Within HSE06 ΔSCF on r²SCAN+rVV10 geometries, an N atom (in C3H8N; bonded to 2 C, and to Si of the surface; accepting an H bond from O) of reacted Hf(NEtMe)4 (split into C6H16HfN2 (on O and Si) and 2 × C3H8N (on Si)) on dried amorphous SiO₂ surface with strained, exposed Si and a free OH density of 1.4 nm⁻² (surface concentration Γ = 0.69 nm⁻²) (remark: its lab check passed, but had no case like this; one small patch, and a learned potential made the glass; the surface is metastable, as it has a lower form; other products may be lower) is found to have a BE(N 1s) relative to E_vac of the surface prior to adsorption (single-line experimental calibration) of 404.17 eV.
Within HSE06 ΔSCF on r²SCAN+rVV10 geometries, a surface N atom (bonded to H and 2 Si; 0.3 Å below the adsorbate-free surface's top heavy atom) beside reacted H2S (split into SH (on Si) and H (on N)) on pristine (0001) facet of β-phase Si₃N₄ (surface concentration Γ = 0.67 nm⁻²) (remark: its lab check passed, but had no case like this; the surface is metastable, as it has a lower form; other products may be lower) is found to have a BE(N 1s) relative to E_vac of the surface prior to adsorption (single-line experimental calibration) of 403.32 eV and a XPS chemical shift of N 1s from the substrate component of 0.66 eV.
A surface N atom (bonded to H and 3 Al; level with the adsorbate-free surface's top heavy atom) beside reacted HBr (split into Br (on Al) and H (on N)) on bare AlN(10-10) (coverage 1.08 per nm²) was studied in PBEsol ΔSCF on r²SCAN+rVV10 geometries (remark: its lab check passed, but had no case like this; other products may be lower), where its BE(N 1s) relative to E_vac of the surface prior to adsorption (single-line experimental calibration) equals 402.37 eV and its XPS chemical shift of N 1s from the substrate component equals 1.02 eV.
An N atom (in N2; bonded to N, and to Ru of the surface) of reacted N2O (split into N2 (on Ru) and O (on Ru)) on Ru(0001), with a quarter layer of O in hcp hollows (2×2) (coverage 0.99 per nm²) was studied in RPBE ΔSCF on r²SCAN+rVV10 geometries (remark: other products may be lower), where its N 1s core-electron binding energy (CEBE) from EF on a scale anchored to one measured line equals 400.11 eV.